Calculations on the (31-1) surface of Zn16Si16Sb31N (C2) with r2SCAN meta-GGA (remark: may be polar) yield a surface energy of 0.63 J m-2.

With r2SCAN meta-GGA, we obtain for Sc2NH (P3m1) an atomic volume of 12.1 Å^3/atom.